First-principles data

## Al-Co-Rh-Ni compound Al2Co3RhNi2 (space group Fmmm, No. 69)
AM05+SOC results
remark: doubtful: it includes the strain energy of another functional's geometry
mixing energy relative to AlCo2Ni and AlRh2Ni in the P4/mmm structure: 36.31 meV atom⁻¹